First-principles data

Crystal	Space group	Case	Theory	Mean U by linear response in r2SCAN [eV]	Mean V to the ligands by linear response in r2SCAN [eV]
Cr1 F6 Pd1 Rb1	F4̄3m	element: Pd	r²SCAN+U+V	5.00	1.43
F6 Mo1 W1	P4/mmm	element: Mo	r²SCAN+U+V	4.40	1.70
iron(II) bromide (FeBr₂)	Pnma	element: Fe	r²SCAN+U+V	4.75	0.00
F4 Fe1 Li1	I4₁md	element: Fe	r²SCAN+U+V	3.89	0.95
Co1 Cu1 F6 Rb1	C2/c	element: Co	r²SCAN+U+V	4.84	0.98
CrVCl4	C2/c	element: V	r²SCAN+U+V	4.90	0.16
Li3Fe2V3O8	P-1	-	r²SCAN+U+V	6.27	0.73
Al1 Fe3 Li4 O8	R3̄m	-	r²SCAN+U+V	4.64	0.69
perovskite rubidium copper trifluoride	I4/mcm	element: Cu	r²SCAN+U+V	6.57	1.11
KCrO2	R-3m	element: Cr	r²SCAN+U+V	5.80	0.97
iron(II) titanate (FeTiO₃)	P1̄	element: Fe	r²SCAN+U+V	6.81	0.94
F6 K2 Ni1 Pd1	P4/mbm	element: Pd	r²SCAN+U+V	5.02	1.44
F5 Fe1 Ni2 O1	P4̄2₁m	element: Fe	r²SCAN+U+V	4.92	0.82
epsilon-iron oxyhydroxide	Pmn2₁	element: Fe	r²SCAN+U+V	5.35	0.89
Cs1 F4 Fe1	P4/mmm	element: Fe	r²SCAN+U+V	4.41	1.23
F4 Mn1 Zn1	I4₁md	element: Mn	r²SCAN+U+V	4.83	1.21
Ag1 F5 Fe2 O1	Imm2	element: Fe	r²SCAN+U+V	5.27	1.18
Fe3 Li4 O8 V1	R3̄m	element: Fe	r²SCAN+U+V	4.72	0.76
zirconium trichloride (ZrCl₃)	Pmmn	element: Zr	r²SCAN+U+V	3.18	0.48
Ag1 F6 Ti1	P2₁/c	element: Ag	r²SCAN+U+V	5.05	1.19
vanadium(III) oxyfluoride (VOF)	P4₁2₁2	element: V	r²SCAN+U+V	6.10	1.39
sodium manganese dioxide (NaMnO₂)	C2/c	element: Mn	r²SCAN+U+V	6.19	1.06
Cs1 F4 Re1	I4/mcm	element: Re	r²SCAN+U+V	1.84	0.33
F3 Fe1 Rb1	Cmmm	element: Fe	r²SCAN+U+V	5.96	1.42
Cl4 Fe1 Li1	Fdd2	element: Fe	r²SCAN+U+V	4.14	0.04
O3 Sc1 V1	Cc	element: V	r²SCAN+U+V	5.72	1.11
FeB2O3F2	P2/c	element: Fe	r²SCAN+U+V	6.09	0.79
chromium(II) fluoride (CrF₂)	P2₁/c	element: Cr	r²SCAN+U+V	5.85	1.39
Cu1 F1 Fe1 H2 O3	Cc	element: Fe	r²SCAN+U+V	5.08	0.79
K2CrF5	P4/mmm	element: Cr	r²SCAN+U+V	4.91	1.65
F6 Mn1 Pd2	R3	element: Pd	r²SCAN+U+V	4.78	1.22
Mg1 Mn1 S2	Pbcn	element: Mn	r²SCAN+U+V	5.07	0.22